Calculated properties

Compound  Space group  Theory  Result
Bi8O8TeSe3  C2/m  PBEsol  D_calc 9.637 g/cm^3; nearest-neighbor distance averaged over all atoms 2.506 Å; a 11.03 Å; b-axis lattice constant 11.03 Å; c-axis length 6.720 Å; cell angle beta (conventional cell) 114.1 °
Li4H8O4BrCl3  Pm  PBEsol  D_calc 2.138 g/cm^3; nearest-neighbor distance averaged over all atoms 1.432 Å; a 5.408 Å; b-axis lattice constant 7.568 Å; c-axis length 5.430 Å; cell angle beta (conventional cell) 90.35 °
HfSnO4  C2/m  PBEsol  D_calc 7.227 g/cm^3; nearest-neighbor distance averaged over all atoms 2.045 Å; a 11.28 Å; b-axis lattice constant 3.951 Å; c-axis length 7.951 Å; cell angle beta (conventional cell) 110.5 °
MnCo2ZnF8  Pm  PBE  D_calc 4.322 g/cm^3; nearest-neighbor distance averaged over all atoms 2.053 Å; a 4.800 Å; b-axis lattice constant 3.250 Å; c-axis length 9.610 Å; cell angle beta (conventional cell) 90.19 °
Al2Ga2PAs2Sb  Cm  PBEsol  D_calc 4.372 g/cm^3; nearest-neighbor distance averaged over all atoms 2.432 Å; a 13.44 Å; b-axis lattice constant 4.053 Å; c-axis length 7.022 Å; cell angle beta (conventional cell) 99.98 °
In2Al5GaAs5N3  Pm  r2SCAN  D_calc 4.779 g/cm^3; nearest-neighbor distance averaged over all atoms 2.130 Å; a 6.244 Å; b-axis lattice constant 3.694 Å; c-axis length 12.82 Å; cell angle beta (conventional cell) 90.10 °
Sc3GaBAl3N8  Pm  r2SCAN  D_calc 3.678 g/cm^3; nearest-neighbor distance averaged over all atoms 1.844 Å; a 5.659 Å; b-axis lattice constant 3.272 Å; c-axis length 9.960 Å; cell angle beta (conventional cell) 90.64 °
ScSnGeSbSe2S3  P3m1  rVV10  D_calc 4.629 g/cm^3; nearest-neighbor distance averaged over all atoms 2.744 Å; a 3.980 Å; c-axis length 16.01 Å; average bond length from Se to its 3 closest atoms 2.834 Å; average bond length from S to its 3 closest atoms 2.707 Å
W3MoS2O6  Cm  PBE+D3(BJ)  D_calc 8.380 g/cm^3; nearest-neighbor distance averaged over all atoms 2.096 Å; a 22.56 Å; b-axis lattice constant 2.909 Å; c-axis length 4.991 Å; cell angle beta (conventional cell) 102.2 °
Hf2ZrSnSe8  P1  PBE  D_calc 6.944 g/cm^3; nearest-neighbor distance averaged over all atoms 2.677 Å; a 6.534 Å; b-axis lattice constant 6.549 Å; c-axis length 6.709 Å; average bond length from Zr to its 7 closest atoms 2.785 Å
SnGe3Sb4  P-3m1  PBE  D_calc 6.537 g/cm^3; nearest-neighbor distance averaged over all atoms 2.942 Å; a 4.073 Å; c-axis length 14.56 Å; average bond length from Ge to its 6 closest atoms 2.931 Å; average bond length from Sn to its 6 closest atoms 3.108 Å
Al3In5N4P4  Cm  LDA  D_calc 4.925 g/cm^3; nearest-neighbor distance averaged over all atoms 2.093 Å; a 12.69 Å; b-axis lattice constant 7.301 Å; c-axis length 7.410 Å; cell angle beta (conventional cell) 124.9 °
SnSiO4  C2  r2SCAN  D_calc 3.305 g/cm^3; nearest-neighbor distance averaged over all atoms 1.751 Å; a 9.024 Å; b-axis lattice constant 5.188 Å; c-axis length 9.570 Å; cell angle beta (conventional cell) 109.0 °
Ta2NbCo8Al  C2/m  PBE  D_calc 10.72 g/cm^3; nearest-neighbor distance averaged over all atoms 2.482 Å; a 8.817 Å; b-axis lattice constant 5.335 Å; c-axis length 6.798 Å; cell angle beta (conventional cell) 112.5 °
MgZnSi2N4  Pc  PBE  D_calc 3.915 g/cm^3; nearest-neighbor distance averaged over all atoms 1.833 Å; a 5.054 Å; b-axis lattice constant 5.294 Å; c-axis length 8.149 Å; cell angle beta (conventional cell) 128.2 °
Zn3CdS2SeTe  Cm  r2SCAN  D_calc 5.026 g/cm^3; nearest-neighbor distance averaged over all atoms 2.427 Å; a 13.39 Å; b-axis lattice constant 8.122 Å; c-axis length 9.706 Å; cell angle beta (conventional cell) 133.5 °
Cs7KF8  Fm-3m  r2SCAN  D_calc 4.442 g/cm^3; nearest-neighbor distance averaged over all atoms 2.925 Å; a 11.88 Å; average bond length from Cs to its 6 closest atoms 2.989 Å; average bond length from K to its 6 closest atoms 2.849 Å
Sc6AlInN8  Cm  PBEsol  D_calc 4.926 g/cm^3; nearest-neighbor distance averaged over all atoms 2.193 Å; a 20.64 Å; b-axis lattice constant 3.147 Å; c-axis length 5.459 Å; cell angle beta (conventional cell) 95.30 °
Na2NiF6  Fm-3m  r2SCAN  D_calc 3.499 g/cm^3; nearest-neighbor distance averaged over all atoms 1.966 Å; a 7.459 Å; average bond length from Na to its 12 closest atoms 2.639 Å
AlIn2Ga3As6  Cm  r2SCAN  D_calc 5.142 g/cm^3; nearest-neighbor distance averaged over all atoms 2.480 Å; a 21.42 Å; b-axis lattice constant 4.112 Å; c-axis length 7.113 Å; cell angle beta (conventional cell) 109.3 °
ZnGeHfSnO6  R3  PBEsol  D_calc 7.319 g/cm^3; nearest-neighbor distance averaged over all atoms 2.055 Å; a 5.409 Å; c-axis length 14.27 Å; average bond length from Sn to its 6 closest atoms 2.082 Å; average bond length from Hf to its 6 closest atoms 2.080 Å
Hf2SnSiO8  I-4m2  PBE  D_calc 7.125 g/cm^3; nearest-neighbor distance averaged over all atoms 1.853 Å; a 6.771 Å; c-axis length 6.422 Å; average bond length from Si to its 4 closest atoms 1.658 Å; average bond length from Sn to its 4 closest atoms 1.931 Å
Ga3AlP4  Amm2  PBEsol  D_calc 3.703 g/cm^3; nearest-neighbor distance averaged over all atoms 2.357 Å; a 3.852 Å; b-axis lattice constant 7.702 Å; c-axis length 10.89 Å; average bond length from Ga to its 4 closest atoms 2.357 Å
Cd2HfZrO6  R3  PBEsol  D_calc 7.686 g/cm^3; nearest-neighbor distance averaged over all atoms 2.086 Å; a 5.537 Å; average bond length from Zr to its 6 closest atoms 2.106 Å; average bond length from Hf to its 6 closest atoms 2.084 Å